Computed values

| crystal | space group | method | net spin moment [Bohr magnetons per atom] |
|---|---|---|---|
| MnFe2Ni9 | P-3m1 | r2SCAN | 1.34 |